With HSE06 on r2SCAN+rVV10 geometries, we obtain for α-PbO2-type TiO2 with 1 In for Ti and 1 F for O in 8 formula units (lowest arrangement found, stress-free) (remark: the same calculation in r2SCAN+rVV10 missed its lab check; these methods wrongly put other TiO2 phases below rutile; the α-PbO2-type cell's phonons weren't tested) a ΔE vs. rutile of 0.9 meV per formula unit.

Calculations on a surface Rh atom (bonded to 9 Rh, and to N of the adsorbate; 0.2 Å above the adsorbate-free surface's top heavy atom; one of 2 alike) beside intact adsorbed Sn(NMe2)4 on bare Rh(111) slab (adsorbate coverage of 1.01 per nm²) with PBEsol ΔSCF on r2SCAN+rVV10 geometries (remark: its lab check passed, but had no case like this; partly dissociated, with a bond stretched by over 18%; at best metastable, as a reacted form is lower) yield a Rh 3d5/2 binding energy (referenced to the Fermi level, calibrated to one measured line) of 307.20 eV and a XPS chemical shift of Rh 3d5/2 from the substrate component of -0.02 eV.

Calculations on As_Se in free-standing monolayer 1T-PtSe₂ with HSE (remark: a hybrid suits the metal reservoir poorly; not checked against measurements) yield a formation energy of the neutral defect relative to solid As and solid Se of 1.05 eV.

With r²SCAN, we obtain for the Cl_Si defect in vanadium silicide (VSi₂) (space group P6₂22) (remark: not checked against measurements) a formation energy relative to the most stable Cl site in the extreme V-rich limit, where a native defect has zero formation energy of 0.00 eV, a formation energy relative to the most stable Cl site in the extreme Si-rich limit, where a native defect has zero formation energy of 0.92 eV and a ΔEf relative to the most stable Cl site (midpoint chemical potentials) of 0.00 eV.

With PBEsol on HSE06 geometries, we obtain for N on O's site next to a vacancy of O in HfO2 (space group Pca21) (charge 0, spin 1/2, on the O site with 3 Hf at a mean 2.10 Å and the O site with 4 Hf at a mean 2.18 Å, about C1 symmetry, nucleus: Hf with 6 O at 2.10 to 2.21 Å, with the most spin) (remark: hardly checked against measurements for such a metal; the electron may be partly the host's own; the orbital term is left out, and may be large; the isotropic part lacks core polarization) a Hf-177 isotropic HFCC of 233 MHz and a dipolar ¹⁷⁷Hf hyperfine coupling constant T (A∥ = a_iso + 2T) of 14.5 MHz.

Calculations on the product complex of the gas-phase ligand exchange TiCl4 + AlH3 → TiHCl3 + AlH2Cl (singlet) with ωB97X-D3(BJ) yield an entropy difference ΔS vs. free reactants (298 K, 1 bar) of -125.9 J/(mol K), an additional inter-reactant Ti–Al bond distance of 2.91 Å, a Mayer bond order of the extra titanium–aluminum bond connecting the two reactant fragments of 0.26, an additional inter-reactant Ti–H bond distance of 1.79 Å, a Mayer bond order of the extra titanium–hydrogen bond connecting the two reactant fragments of 0.53 and an additional inter-reactant Cl–Al bond distance of 2.23 Å.

Calculations on gaseous ReBr5⁺ (cation of: rhenium pentabromide) with ωB97M-V//ωB97X-D3(BJ) yield a 2S+1 (ground state) of 2.

With GGA-PBEsol, we obtain for the band of the bend of OH bonded to Si (mixed with the Si-O stretch of OH bonded to Si; motion of the slab's own bonds; the lower in wavenumber of 2 such; one mode per cell) at the reacting site before the step O-H* + Si2Cl6 → O-Si(SiCl3)Cl2* + HCl (SiCl3 = trichlorosilyl) on amorphous SiO₂ surface carrying 4.1 × 10¹⁴ OH/cm² (1.5 nm² surface cell) (remark: not checked against measurements; one small patch, and a learned potential made the glass; less sure, as it couples to atoms that were held) an integrated IR absorption intensity per cell, polarised along the surface normal of 21 km/mol.

With r²SCAN, we obtain for an O atom (bonded to 4 In at 2.10 to 2.26 Å) in amorphous oxide of In and Zn in the atomic ratio 5:1 (pristine, quenched model 2) (remark: such values missed their lab check; a learned potential made the glass; the sign means little, as η is near 1) an oxygen-17 quadrupolar coupling C_Q of 2.05 MHz and an asymmetry ηQ of the quadrupole coupling tensor of 0.96.

Calculations on nitrogen substituting for oxygen in amorphous indium gallium zinc oxide (In:Ga:Zn = 2:1:3) (for EF at the conduction band minimum and ½N₂ and ½O₂ reservoirs, at the oxygen site formerly bound to zinc at 1.98 and 2.02 Å and indium at 2.07 and 2.23 Å) with HISS (remark: a learned potential made the glass; not checked against measurements, and a related check on crystals missed; a single hole may be bound too weakly; one site in one model) yield a formation energy in charge state 0 of 5.21 eV.

Calculations on the transition state of the gas-phase oxidative addition Ir(acac)(CO) + CH4 → IrH(acac)(CH3)(CO) (singlet path, step 2 of 2; acac: acetylacetonate) with ωB97X-D3(BJ) yield an imaginary frequency magnitude of 564 cm⁻¹ and a net charge of the first reactant fragment from Hirshfeld population analysis of -0.07 e.

With r²SCAN, we obtain for a Zn atom (bonded to 4 O and 1 H; to 4 O without the defect; 1.72 Å from the defect) at interstitial H (charge -1; as H on metal; nearest metals Zn at 1.7 Å, Zn at 1.7 Å, In at 3.0 Å, In at 3.2 Å and Ga at 3.3 Å) in amorphous mixed oxide of indium, gallium and zinc in the atomic proportions 3:1:2 (remark: such values missed their lab check; a learned potential made the glass; the structure isn't a minimum in HSE06; usually not the lowest form at this charge; includes a lasting rearrangement of the glass) a nuclear quadrupole coupling constant C_Q of ⁶⁷Zn of 14.4 MHz and an asymmetry ηQ of the quadrupole coupling tensor of 0.47.